[r²SCAN] Sc4Co2NiGa [R-3m]: electric field gradient Vzz at Co = -0.21 ×10²¹ V/m², Co quadrupolar asymmetry parameter ηQ = 0.00, abs(CQ) for Co = 2.15 MHz, highest Co NQR frequency = 0.462 MHz, electric field gradient Vzz at Ni = 0.62 ×10²¹ V/m², Ni quadrupolar asymmetry parameter ηQ = 0.00
[r²SCAN] Rb₂NaNbOF₅ [I4mm]: electric field gradient Vzz at Rb = -1.44 ×10²¹ V/m², Rb quadrupolar asymmetry parameter ηQ = 0.61, abs(CQ) for Rb = 4.65 MHz, highest Rb NQR frequency = 2.46 MHz, electric field gradient Vzz at Na = -0.31 ×10²¹ V/m², Na quadrupolar asymmetry parameter ηQ = 0.01
[r²SCAN+rVV10] Cs₆BaBr₈ [R-3]: electric field gradient Vzz at Cs = 2.62 ×10²¹ V/m², Cs quadrupolar asymmetry parameter ηQ = 0.87, abs(CQ) for Cs = 0.217 MHz, highest Cs NQR frequency = 0.043 MHz, electric field gradient Vzz at Ba = 0.73 ×10²¹ V/m², Ba quadrupolar asymmetry parameter ηQ = 0.00
[r²SCAN] Ni14ZnAl [Amm2]: electric field gradient Vzz at Zn = 2.19 ×10²¹ V/m², Zn quadrupolar asymmetry parameter ηQ = 0.41, abs(CQ) for Zn = 6.47 MHz, highest Zn NQR frequency = 1.88 MHz, electric field gradient Vzz at Al = 0.97 ×10²¹ V/m², Al quadrupolar asymmetry parameter ηQ = 0.18
[r²SCAN] SrRh₂SnSb [P4/nmm]: electric field gradient Vzz at Sr = 1.71 ×10²¹ V/m², Sr quadrupolar asymmetry parameter ηQ = 0.00, abs(CQ) for Sr = 12.6 MHz, highest Sr NQR frequency = 2.10 MHz, electric field gradient Vzz at Sn = -11.0 ×10²¹ V/m², Sn quadrupolar asymmetry parameter ηQ = 0.00
[r²SCAN] ScPd₁₄Te [P4/mmm]: electric field gradient Vzz at Sc = -1.11 ×10²¹ V/m², Sc quadrupolar asymmetry parameter ηQ = 0.00, abs(CQ) for Sc = 5.93 MHz, highest Sc NQR frequency = 1.27 MHz, electric field gradient Vzz at Te = -4.79 ×10²¹ V/m², Te quadrupolar asymmetry parameter ηQ = 0.00
[r²SCAN] Mg₂Ag₃Ga₂ [C2/m]: electric field gradient Vzz at Mg = -0.93 ×10²¹ V/m², Mg quadrupolar asymmetry parameter ηQ = 0.51, abs(CQ) for Mg = 4.48 MHz, highest Mg NQR frequency = 1.28 MHz, electric field gradient Vzz at Ga = 1.49 ×10²¹ V/m², Ga quadrupolar asymmetry parameter ηQ = 0.96
[r²SCAN] SrPdCuGa [R3m]: electric field gradient Vzz at Sr = -8.00 ×10²¹ V/m², Sr quadrupolar asymmetry parameter ηQ = 0.00, abs(CQ) for Sr = 59.0 MHz, highest Sr NQR frequency = 9.83 MHz, electric field gradient Vzz at Pd = 10.3 ×10²¹ V/m², Pd quadrupolar asymmetry parameter ηQ = 0.00
[r²SCAN+rVV10] Tl₂Pu₂TeSe₆ [C2/m]: electric field gradient Vzz at Tl = -5.42 ×10²¹ V/m², Tl quadrupolar asymmetry parameter ηQ = 0.54, electric field gradient Vzz at Te = -6.85 ×10²¹ V/m², Te quadrupolar asymmetry parameter ηQ = 0.51
[r²SCAN] Sr₂O(CN₂) [R-3m]: electric field gradient Vzz at O = -0.78 ×10²¹ V/m², O quadrupolar asymmetry parameter ηQ = 0.00, abs(CQ) for O = 0.485 MHz, highest O NQR frequency = 0.145 MHz, electric field gradient Vzz at N = 1.57 ×10²¹ V/m², N quadrupolar asymmetry parameter ηQ = 0.00
[r²SCAN+rVV10] CsCuTcBr6 [P312]: electric field gradient Vzz at Br = 28.3 ×10²¹ V/m², Br quadrupolar asymmetry parameter ηQ = 0.54, abs(CQ) for Br = 211 MHz, highest Br NQR frequency = 111 MHz
[r²SCAN] Ca₂Ag₅ [Ibam]: electric field gradient Vzz at Ca = 1.15 ×10²¹ V/m², Ca quadrupolar asymmetry parameter ηQ = 0.96, abs(CQ) for Ca = 1.13 MHz, highest Ca NQR frequency = 0.218 MHz